Formula	Space group	Method	Remark	Result	measured
K2Mg(SO4)2·6H2O	P21/c	r2SCAN shifted to the HSE06 gap	-	RI (long-wavelength limit) 1.49; electronic dielectric constant 2.21; refractive index n (λ = 589 nm) 1.49; long-wavelength birefringence 0.012; optical birefringence at 589 nm 0.012; constringence 87	refractive index 1.4629 (picromerite, at 589 nm, anisotropic crystal), size of the birefringence 0.015 (picromerite)
Ba2MgGa2P4	C2/m	r²SCAN	-	me* (DOS) 0.90 m0; conduction-band effective DOS at room temperature 2.2e+19 per cm³; energy separation between the two lowest conduction bands 0.38 eV; hole effective mass mp* 0.70 m0; valence-band density-of-states effective mass 2.6 m0; 300 K effective density of valence-band states NV 1.1e+20 per cm³	-
monoclinic Ga₃Ir₂Sr₄	C2/m	r²SCAN	-	σ_abs/V for a small spherical nanoparticle in water at λ = 400–700 nm 24 μm²/μm³; σ_abs/V for a small spherical nanoparticle in water at λ = 700–1350 nm 6.8 μm²/μm³	-
orthorhombic RhAc₃Se₂	Immm	r2SCAN+rVV10	-	V/N 31.1 Å^3/atom	-
orthorhombic Cu₉Ni₂Y₃	Immm	r²SCAN	-	Ni-site Vzz 0.73 ×10²¹ V/m²; nickel electric field gradient (EFG) asymmetry parameter 0.47; Ni quadrupolar coupling constant CQ (absolute value) 2.87 MHz; max. NQR freq. (Ni) 1.49 MHz	-
triclinic PtZr₆O	P1̄	r²SCAN	metallic, and in good metals electrons carry most of the heat	B/G 2.32; speed of sound (longitudinal) 4.71 km/s; S-wave velocity VS 2.46 km/s; average speed of sound 2.76 km/s; Debye temperature TD 305 K; minimum phonon thermal conductivity 0.74 W/(m·K)	-
tetragonal GaV	P4/mmm	r²SCAN	-	avg. Bader charge (V) 0.67 e; avg. Bader charge (Ga) -0.67 e	-
orthorhombic AuLa₃Si₃	Imm2	r²SCAN	-	Fermi-level density of states 0.47 per eV per atom	-
rhombohedral PaCmO₄	R3̄m	r²SCAN	-	mh (∥ ab) 8.5 m0; hole effective mass along [001] 32 m0	-
hexagonal Pd₃Rh₂Ti₃	P6̄2m	r²SCAN	-	average Bader volume of Ti 9.6 Å3; average Bader volume of Rh 18.5 Å3; average Bader volume of Pd 18.6 Å3	-
tetragonal Ti₅Si₂P	I4/mcm	r²SCAN	-	real part of the dielectric function at 633 nm 3.9; imaginary permittivity ε″ at 633 nm 17	-
monoclinic Ni₂LaCa₂	C2/c	r²SCAN	-	La 5d orbital occupancy per atom 2.6; centre of gravity of the occupied La 5d states with respect to the Fermi energy -1.59 eV; La 4f orbital occupancy per atom 0.2; centre of gravity of the occupied La 4f states with respect to the Fermi energy -1.39 eV; Ni 3d orbital occupancy per atom 9.0; centre of gravity of the occupied Ni 3d states with respect to the Fermi energy -1.67 eV	-
hexagonal TaSnTe₂	P6₃/mmc	r2SCAN+rVV10	-	Fermi-level DOS projected onto Sn 5s orbitals (per eV per Sn atom) 0.081; Fermi-level DOS projected onto Sn 5p orbitals (per eV per Sn atom) 0.38; Fermi-level DOS projected onto Ta 5d orbitals (per eV per Ta atom) 0.99; Fermi-level DOS projected onto Te 5s orbitals (per eV per Te atom) 0.009; Fermi-level DOS projected onto Te 5p orbitals (per eV per Te atom) 0.15	-
hexagonal Mo₁₃CaP₉	P6̄m2	r²SCAN	-	bare Drude plasma energy 2.30 eV; lowest principal unscreened plasma frequency 1.91 eV; lowest-energy plasmon 21.97 eV; solar absorptance at zero transmittance 41 %; visible transmittance T_vis at a film thickness of 10 nm 20 %; hyperbolic bandwidth 0.00 eV	-
monoclinic Mn₄Co₂CaO₁₂	C2	r2SCAN+U+rVV10	-	nearest-neighbour bond length d(Mn–O) 1.87 Å; nearest-neighbour bond length d(Co–O) 1.89 Å; nearest-neighbour bond length d(Ca–O) 2.35 Å	-
BaLa4Sb5	Immm	r2SCAN+rVV10	-	intraband plasma frequency 2.25 eV; rms band velocity at the Fermi level 3.40 ×10⁵ m/s; λ × ρ0 36.2 ×10⁻¹⁶ Ω m²; ħω_p,min 1.97 eV; max. plasma freq. 2.45 eV; ρλ product along the best axis 30.4 ×10⁻¹⁶ Ω m²	-
Ni3Pd3Ge2Si	P-62m	r²SCAN	-	C11 258 GPa; C12 142 GPa; C13 164 GPa; C33 222 GPa; C44 93.8 GPa	-
Rh6Zn5Al	Cmmm	r²SCAN	-	real part of the dielectric function at 633 nm -0.44; imaginary permittivity ε″ at 633 nm 12	-
trigonal Mo₂Tl₃NaO₈	P3̄m1	HSE06	-	calculated band gap 4.41 eV	-
KMgIrH6	P312	r²SCAN	-	modulus of rigidity (G) 16.6 GPa; elastic modulus (E) 43.0 GPa; Poisson's ratio 0.29; theoretical density 3.82 g/cc; bulk modulus (K) 31.7 GPa; elastic anisotropy index Aᵁ 1.9	-
GaHfMoO6	P42nm	r2SCAN+U	-	Mo 4d orbital occupancy per atom 3.4; band center ε_4d − E_VBM of occupied Mo states -4.10 eV; O 2p orbital occupancy per atom 4.9; band center ε_2p − E_VBM of occupied O states -3.12 eV	-
Ca2HfTiO6	P21/c	r²SCAN	-	Hf 5d orbital occupancy per atom 1.8; band center ε_5d − E_VBM of occupied Hf states -2.83 eV; Ti 3d orbital occupancy per atom 1.9; band center ε_3d − E_VBM of occupied Ti states -2.86 eV; O 2p orbital occupancy per atom 5.1; band center ε_2p − E_VBM of occupied O states -1.77 eV	-
Rb3PaU3Te8	R-3m	r2SCAN+rVV10	-	me* (∥ ab) 3.0 m0; conduction-band effective mass along c 12 m0	-
cubic VMnRb₂F₆	Fm3̄m	HSE06	-	calculated direct band gap 3.91 eV	-